Simulation summary

BEEF-vdW gives Al₅Ga₃Sb₇As (No. 160) (remark: doubtful: the gap is so narrow that the bands may be inverted) a mean electron effective mass of 0.04 electron masses.
WC predicts that zinc-blende MgSe ([001], [110] shear strain component = +2.25%) has a mean electron effective mass of 0.18 electron masses.
rVV10 predicts that C₉H₇P₃ (No. 2) ((001)-plane biaxial strain: +2%, cell clamped out of plane) (remark: doubtful) has a mean electron effective mass of 1.69 electron masses.
r2SCAN+rVV10 predicts that W₃MoTe₈ (No. 44) (remark: doubtful) has a mean electron effective mass of 0.47 electron masses.